Within revTPSS, a sheet of ReSTe in P-1 (3 layers) is found to have a valence band maximum below the vacuum level of 5.00 eV. Within vdW-DF3-opt2, the (100) surface plane of N2SrTi in #129 (9.6 Å thick film) is found to have a valence band maximum below the vacuum level of 3.71 eV. Within GGA-PBEsol, the (11-20) surface of CsLiHgF6 in P312 (5.5 Å film) (remark: doubtful: the cells may differ in a second way, such as a distortion that only some of them made, so their differences needn't come from the stated change) is found to have a valence band maximum below the vacuum level of 7.70 eV. Within HSE, the (001) surface plane of alpha-Gd2S3 (15.1 Å thick film) is found to have a valence band maximum below the vacuum level of 4.90 eV. The (001) surface plane of HNSr in #63 (13.6 Å thick film) was studied in TM, where its valence band maximum below the vacuum level equals 2.61 eV. A two-dimensional (2D) nanosheet of S7SeZr4 was studied in HSE, where its valence band maximum below the vacuum level equals 6.92 eV. Within GGA-PBEsol, the (100) surface plane of CaCl3Rb in #127 (11.0 Å thick film) is found to have a valence band maximum below the vacuum level of 7.08 eV. The (010) surface plane of GaInN5Sc3 in #44 (6.8 Å thick film) was studied in r2SCAN+rVV10, where its valence band maximum below the vacuum level equals 4.19 eV. Within mBEEF, the (110) surface plane of AlLaLu2O6 in #31 (9.3 Å thick film) is found to have a valence band maximum below the vacuum level of 4.64 eV. A two-dimensional (2D) nanosheet of Se4TeZr in #12 (1 layer thick) was studied in TM, where its valence band maximum below the vacuum level equals 5.66 eV. Within DFT-LDA, a two-dimensional (2D) nanosheet of GaHgITe (remark: doubtful) is found to have a valence band maximum below the vacuum level of 5.69 eV. Within HSE, a neutral Se vacancy (6-fold site) in a sheet of Mg2Al2S2Se3 (36-atom cell) is found to have a valence band maximum below the vacuum level of 3.21 eV. Within SOGGA, the (101) surface plane of Cl4Cu2Zn in #121 (4.7 Å thick film) is found to have a valence band maximum below the vacuum level of 5.51 eV. The (11-20) surface plane of Al4AsN2P in #156 (5.3 Å thick film) was studied in GGA-PBEsol, where its valence band maximum below the vacuum level equals 5.27 eV. The (010) surface plane of Br2CsFSn in #11 (6.6 Å thick film) was studied in r2SCAN+D3(BJ)+SOC (remark: doubtful: the cells may differ in a second way, such as a distortion that only some of them made, so their differences needn't come from the stated change), where its valence band maximum below the vacuum level equals 5.95 eV. Within GGA-PBEsol, the (11-20) surface plane of LaMnO6Sb in #149 (5.1 Å thick film) is found to have a valence band maximum below the vacuum level of 5.92 eV.